| Compound | Symmetry | Method | States at the Fermi level per eV per atom of its element (Sc 3d) | States at the Fermi level per eV per atom of its element (Ag 4d) | States at the Fermi level per eV per atom of its element (Ga 4s) | States at the Fermi level per eV per atom of its element (Ga 4p) |
|---|---|---|---|---|---|---|
| Sc3Ag2Ga3 | Cmcm | r²SCAN | 0.94 | 0.079 | 0.020 | 0.40 |